Formula, Symmetry, Theory, Mean atomic volume [Å³/atom]
Al3CuTi2, "P6_3/mmc, hexagonal", GGA-PBEsol, 14.9